Computed values

| Compound | Space group | Theory | ρ_calc [g/cc] | E_hull (compound itself excluded from the hull) [meV per atom] | Atomization energy per atom [eV per atom] | DOS at E_F [per eV per atom] |
|---|---|---|---|---|---|---|
| Ag1 Br2 Cl4 Cs2 Pb1 | I4/mmm, no. 139 | r2SCAN+rVV10 | 4.63 | 14 | 3.11 | 0.13 |